Simulation summary

Compound & Symmetry & Method & Remark & Result & lab value \\
\hline
Zr3Fe & Cmcm & DFT (PBE) & - & crystal density 6.85 g/cm3; energy relative to competing phases -15 meV atom⁻¹; crystal binding energy relative to isolated atoms 6.00 eV/atom; N(E$_F$) 1.10 per eV per atom & - \\
Na$_4$SiO$_4$ & Cmcm, No. 63 & HSE06 hybrid DFT & - & calculated lowest direct bandgap 4.80 eV; crystal density 2.66 g/cm3; energy relative to competing phases 72 meV atom⁻¹ & Na4SiO4 (β (low temperature)): density 2.58 g/cm³ \\
Ba$_2$WO$_5$ & I4mm, No. 107 & r2SCAN meta-GGA & - & crystal density 6.00 g/cm3; energy relative to competing phases 121 meV atom⁻¹; crystal binding energy relative to isolated atoms 6.11 eV/atom & - \\
Mg$_3$SbAs & Cmmm, No. 65 & r2SCAN+rVV10 & - & formation enthalpy -0.61 eV/atom & - \\
Be$_3$P$_4$O$_{13}$ & P1, No. 1 & G₀W₀@r2SCAN & - & calculated G0W0+SOC direct band gap 9.89 eV; calculated minimum direct gap minus fundamental gap from G0W0 with spin-orbit coupling 0.00 eV & - \\
Na$_2$MgS$_2$ & P$\bar{3}$m1, No. 164 & r2SCAN+rVV10 & - & formation enthalpy -1.32 eV/atom & - \\
NiTcO3 & R3 & r2SCAN+U & - & cell volume per atom 10.4 Å^3/atom & - \\
Ni$_2$TiS$_3$ & P$\bar{3}$m1, No. 164 & r2SCAN+rVV10 & - & cell volume per atom 15.7 Å^3/atom & - \\
Bi$_2$ZnTiO$_6$ & Pmm2, No. 25 & HSE06+D3 & - & magnetization M 0.00 μB/atom & - \\
AlCrVO$_7$ & P1, No. 1 & r2SCAN meta-GGA & - & magnetization M 0.00 μB/atom & - \\
Sc$_5$As$_3$P & P4/nmm, No. 129 & r2SCAN meta-GGA & the magnetic order is undecided & largest local moment 0.34 μB; spin polarization ratio at the Fermi energy (absolute value) 12 % & - \\
TlMn2OF7 & Imm2 & r2SCAN+U & - & calculated electronic band gap 0.56 eV & - \\
BaU2Au6 & P6/mmm & DFT (PBE) & - & cell volume per atom 24.2 Å^3/atom & - \\
BaSrRe$_2$O$_6$ & P4/mmm, No. 123 & r2SCAN meta-GGA & - & magnetization M 0.00 μB/atom & - \\
Sr$_4$Fe$_2$Ga$_2$O$_{11}$ & Fmmm, No. 69 & r2SCAN+U & - & cell volume per atom 12.2 Å^3/atom & - \\
NaCuPdBr$_6$ & R3, No. 146 & r2SCAN+rVV10 & - & crystal density 4.93 g/cm3; crystal binding energy relative to isolated atoms 2.68 eV/atom & - \\
LuYTaVO$_8$ & P2, No. 3 & r2SCAN meta-GGA & - & magnetization M 0.00 μB/atom & - \\
Ni2In-type SrH$_2$ & - & AFQMC on cohesion (against r2SCAN) & - & AFQMC correction to E$_{coh}$ -0.06 eV/atom & - \\
Ag$_2$CuMnO$_4$ & C2, No. 5 & DFT (PBE) & - & formation enthalpy -0.70 eV/atom & - \\
dolomite-type MgSn(BO$_3$)$_2$ & - & HSE06 hybrid DFT & - & bulk modulus K at the HSE06 level 151 GPa; HSE06 shear modulus G 89 GPa; E (HSE06) 223 GPa & - \\
AcSI & R$\bar{3}$m, No. 166 & r2SCAN meta-GGA & - & formation enthalpy -2.27 eV/atom & - \\
Ta$_3$ReB$_4$ & Immm, No. 71 & DFT (PBE) & - & magnetization M 0.00 μB/atom & - \\
MoSeS & P$\bar{3}$m1, No. 164 & r2SCAN+D4 & - & cell volume per atom 19.6 Å^3/atom & - \\
NiOsAl2 & Fm-3m & r2SCAN meta-GGA & - & crystal density 9.91 g/cm3; crystal binding energy relative to isolated atoms 5.56 eV/atom; N(E$_F$) 0.46 per eV per atom & - \\
monoclinic RbTaO3 & C2/m & r2SCAN meta-GGA & - & crystal density 6.27 g/cm3; energy relative to competing phases -30 meV atom⁻¹; crystal binding energy relative to isolated atoms 6.30 eV/atom & - \\
HfCuSbO & P4/nmm, No. 129 & HSE06 hybrid DFT & - & formation enthalpy -1.41 eV/atom & - \\
La$_2$Pt$_3$Si & P$\bar{1}$, No. 2 & r2SCAN meta-GGA & - & cell volume per atom 21.5 Å^3/atom & - \\
C$_3$H$_7$O$_3$Br & P1, No. 1 & r2SCAN meta-GGA & - & formation enthalpy -0.39 eV/atom & - \\
NaCuFe$_2$S$_4$ & Cm, No. 8 & r2SCAN+rVV10 & - & formation enthalpy -0.65 eV/atom & - \\
Rb$_2$FeCl$_4$ & I4/mmm, No. 139 & r2SCAN+U+rVV10 & - & calculated electronic band gap 3.26 eV & - \\
TlInCl2 & Fm-3m & r2SCAN meta-GGA & - & high-frequency dielectric constant ε$_∞$ (r2SCAN) 5.82 & - \\
Na$_2$Sr$_3$V$_2$F$_{12}$ & C2/m, No. 12 & r2SCAN+U & - & magnetization M 0.00 μB/atom & - \\